Computed values

With PET-OMAD-S (machine-learned potential), we obtain for GeSc2S4 (No. 66) a shear sound speed (polycrystalline) of 3.487 km/s and an elastic-constant Debye temperature TD of 425.1 K.